Simulation summary

LAK on r²SCAN geometries predicts that an In atom (neighbours O at 2.02, 2.05, 2.06 and 2.14 Å; nearest metal Zn at 3.15 Å; 2.72 Å from the defect) at interstitial H (charge 0; as H on metal; nearest metals Zn at 1.8 Å, In at 2.4 Å, Zn at 2.6 Å, In at 2.7 Å and Zn at 2.8 Å) in amorphous InGaZnO4 of low density (5.24 g/cm³) (remark: a learned potential made the glass; the structure isn't a minimum in HSE06; this form is never the stable one in HSE06) has a s-channel spin population in the atom's projector augmented-wave sphere of -0.004 electrons, an α minus β p-electron population in the atom's PAW sphere of -0.005 electrons and a d-projected spin population within the atomic PAW sphere of -0.001 electrons.